With r2SCAN, we obtain for RbBe₂AlF₈ (R3̄m) a mh* (ab plane) of 11 m_0 and an effective hole mass along the crystallographic c axis of 5.8 m_0.
With r2SCAN, we obtain for Ca₃Zr₂TaN₆ (C2/m) a CIE L* of 51, a colour parameter a* of -2, a yellowness (b*) of -16 and a C* value in CIELAB color space of 16.
With r2SCAN, we obtain for NbZn₃Ga₃ (R3̄m) a volume of 16.7 Å³/atom.
Calculations on CsK₂Br₃ (P3̄m1) with r2SCAN+rVV10 yield a K–Br nearest-neighbor distance of 3.29 angstrom and a Cs–Br nearest-neighbor distance of 3.57 angstrom.